Ag (Fm-3m), Au substituting for Ag, 1 in 27 by r2SCAN (remark: doubtful) => density of states within about 0.4 eV of the Fermi energy 0.274 states/eV per atom
Hg2ZnTe3 (Cc) by Stillinger-Weber (force field) => average volume per atom 31.8 Å3/atom
KIF4 (Fmmm), S substituting for I, 1 in 4 by SCAN => total spin moment per cell 1 Bohr magnetons, highest spin moment of any atom 0.448 Bohr magnetons
β-Sn3N4 (P63/m), neutral N vacancy (site 1 of 2), 28-atom cell by PBEsol => average outward displacement of the defect's nearest neighbors -0.130 Å, largest atomic shift in the host crystal 0.233 Å
Al3InPAs2Sb (Amm2), neutral Sb-on-P antisite, 32 atoms per supercell by r2SCAN => average outward displacement of the defect's nearest neighbors 0.190 Å, largest atomic shift in the host crystal 0.248 Å
ordered Sn0.5Ge0.5 (P6_3mc), substitutional As impurity at the Ge site, 1-in-24 replacement by PBE => a 4.399 Å, cell length c 7.188 Å, mean distance between the dopant and its 4 nearest neighbours 2.746 Å, lattice volume change on a per-atom basis 0.435 %
MgBi2O6 (Pmn21) by PBEsol => bulk modulus K 92 GPa
Al2NP (P3m1), (11-20)-oriented surface, 5.2 Å thick by PBE => IP 5.38 eV